With SevenNet-0 (machine-learned potential), we obtain for Tl2CdPbS4 [P42/mcm] a mean atomic volume of 26.0 Å³/atom.
Calculations on C6F8O4 [P-1] (at 4.5 GPa) with vdW-DF3-opt2 yield a theoretical bandgap of 2.95 eV.
With r2SCAN meta-GGA, we obtain for Ag5HCl4 [I4/mmm] (remark: without LO-TO splitting) an ω_max(Γ) of 1641 1/cm.
Calculations on CrZr2NbN4 [I-4m2] (spins ferromagnetic) with r2SCAN meta-GGA yield a theoretical bandgap of 0.00 eV.
With LDA (VWN), we obtain for LaLu5Ru4Ni2 [I4/mmm] a density of states within about 0.4 eV of the Fermi energy of 0.521 states/eV per atom.
With r2SCAN meta-GGA, we obtain for ZrIn6 [Fm-3m] a density of states within about 0.2 eV of the Fermi energy of 0.497 states/eV per atom.
With DFT (PBEsol), we obtain for Pt3PdFe4 [P4mm] a mean atomic volume of 13.3 Å³/atom.
With MS1, we obtain for CaTiN2 [I-42d] a theoretical E_g (direct) of 3.071 eV.
Calculations on Mg4TaAg5 [P4/mmm] with PET-OMat-S (machine-learned potential) (remark: without LO-TO splitting) yield an ω_max(Γ) of 221 1/cm.
With r²SCAN+rVV10, we obtain for HfSn2SSe5 [P3m1] a theoretical bandgap of 0.89 eV.
With DFT-LDA, we obtain for NaAlSe2 [P-3m1] (remark: without LO-TO splitting) an ω_max(Γ) of 387 1/cm.
Calculations on BiSb3S3 [R-3m] (-2% biaxial strain in the (0001) plane) with r²SCAN+D3(BJ) yield a density of states within about 0.4 eV of the Fermi energy of 0.088 states/eV per atom, a strain energy per atom of 6.215 meV atom⁻¹ and a half-trace of the in-plane stress tensor (compression negative) of -1.833 GPa.
Calculations on MgNb2C [R3m] with WC yield a theoretical bandgap of 0.00 eV.
With GW (G₀W₀@r²SCAN), we obtain for Sc2H2FBr3 [P3m1] (+6.75% shear strain between [11-20] and [0001]) a theoretical bandgap of 4.89 eV.
With MACE-MPA-0 (machine-learned potential), we obtain for Ti2Ni7 [C2/m] a mean atomic volume of 12.1 Å³/atom.
With HSE06+D3(BJ), we obtain for MnPdO4 [C2/m] (remark: doubtful: it includes the strain energy of another functional's geometry) a ΔH_f of -0.89 eV/atom.
With HSE06 hybrid DFT, we obtain for CdZn5Se4Te2 [P31m] (+1.6% biaxial strain in the (0001) plane, other dimensions held) a theoretical E_g (direct) of 1.805 eV, a strain energy per atom of 4.638 meV atom⁻¹ and a half-trace of the in-plane stress tensor (compression negative) of 1.949 GPa.
With HSEsol, we obtain for LiLa2FeO6 [R-3] (-2% biaxial strain in the (11-20) plane) (remark: not the ground state; doubtful) a CBM effective mass of 1.46 m_e.
Calculations on SrMg3PbN4 [Cm] with r2SCAN meta-GGA yield a d_min(N–first shell) of 2.039 Å and a longest center-to-vertex distance in the N coordination polyhedron of 2.336 Å.
Calculations on Mg3Al2SiO8 [Cm] (+1% biaxial strain in the (010) plane) with DD-PBE0 yield a theoretical bandgap of 6.60 eV.
Calculations on C22H19NOSe [P1] with rVV10 (remark: without LO-TO splitting) yield an ω_max(Γ) of 3119 1/cm.
With HLE17, we obtain for a 2D sheet of NbSe2Cl2 (+2% uniaxial strain in its plane, at right angles to a shortest lattice vector, other dimensions held) an E_vac − E_CBM of 5.50 eV.
Calculations on VMnIrNi [Pmmm] with PET-OMat-S (machine-learned potential) yield a shear modulus (VRH average) of 115.5 GPa, a VRH-averaged elastic modulus E of 276.1 GPa, a polycrystalline Poisson's ratio ν (Hill average) of 0.195, a v_L (polycrystal) of 5.074 km s⁻¹, a polycrystalline shear wave velocity of 3.124 km s⁻¹ and a Debye temperature from elastic wave velocities of 442.1 K.
With DFT (PBEsol), we obtain for ZnSe [P42/mnm] a bulk modulus B of 60 GPa. As measured, ZnSe (F-43m) has a bulk modulus of 59.5 GPa.